First-principles data

| compound | symmetry | system | theory | heat of formation [eV per atom] |
|---|---|---|---|---|
| Zr2SnSe6 | P-31m | - | r2SCAN+rVV10 | -1.13 |
| Ba2Co6Pt3O14 | R-3m | - | r2SCAN+U | -1.29 |
| MnFeCo2Al3 | I4mm | - | r2SCAN meta-GGA | -0.35 |
| W3O5 | Pnma | - | r2SCAN meta-GGA | -1.87 |
| FePtCr2RhTe4 | P3m1 | - | r2SCAN meta-GGA | -0.20 |
| Ag3NSeO3 | R3c | - | HSE06 hybrid DFT | -0.03 |
| ScNb2N3 | Fddd | no spin | r2SCAN meta-GGA | -1.55 |
| Sr2Mn2AsP2H | Cmcm | - | r2SCAN meta-GGA | -0.90 |
| Li3GeS2 | P2/m | - | r2SCAN meta-GGA | -1.17 |
| ScZr3N5 | P-1 | - | r2SCAN meta-GGA | -1.88 |
| In2W2O5 | Pbca | - | r2SCAN meta-GGA | -1.72 |
| Pd2HfTaSe6 | P-1 | - | r2SCAN+rVV10 | -0.88 |